DFT-PBEsol gives Mg$_{3}$ZnO$_{4}$ [P4/mmm] a ΔE relative to Pm$\bar{3}$m of 2.48 meV/atom. DFT-HSE06 gives MgYZr$_{2}$C [P4/mmm] a density of electronic states g(E) within roughly 0.2 eV on either side of the Fermi level of 0.418 states/eV per atom.